formula & symmetry & case & functional & remark & isotropic ¹⁴N hyperfine coupling a [MHz] & axial ¹⁴N hyperfine coupling b (A∥ = a + 2b) [MHz] & quadrupole coupling eQVzz/h of ¹⁴N [MHz] & net spin on the atom (in its Voronoi cell) [electrons] \\
\hline
wurtzite AlN & P63mc & Zr on Al's site next to interstitial N, charge -1, spin 1/2, about C1 symmetry, nucleus: N with 4 Al at 1.82 to 1.96 Å, 4.5 Å from the atom with the most spin & DD-PBE0 on HSE06 geometries & this charge is never the stable one & 15.4 & 3.06 & -0.83 & 0.059 \\
wurtzite GaN & P63mc & B on Ga's site next to Li on Ga's site, charge -1, spin 1/2, about C1 symmetry, nucleus: N with 1 B at 1.61 Å and 2 Ga at 2.01 to 2.02 Å, with the most spin & PBEsol on HSE06 geometries & - & 20.1 & 28.6 & 2.31 & 0.615 \\